Simulation summary

With HSE06 on r2SCAN geometries, we obtain for a Ga atom (bonded to 4 O at 1.79 to 1.91 Å) in amorphous GaZnO_x (Ga/Zn = 5/1) (quenched sample no. 3, free of defects) (remark: such values missed their lab check; a learned potential made the glass) a ⁷¹Ga NMR quadrupolar coupling parameter C_Q of -24.7 MHz.
Calculations on a Ga atom (bonded to 4 O; 3.37 Å from the defect) at interstitial H (charge +1; as a hydroxyl; nearest metals Ga at 2.4 Å, Ga at 2.5 Å, Ga at 2.6 Å, Ga at 3.0 Å and Ga at 3.4 Å) in amorphous InGaO_x (In/Ga = 1/5) with DFT (r2SCAN) (remark: such values missed their lab check; a learned potential made the glass) yield a ⁷¹Ga NMR quadrupolar coupling parameter C_Q of 21.3 MHz and an EFG asymmetry parameter η of 0.83.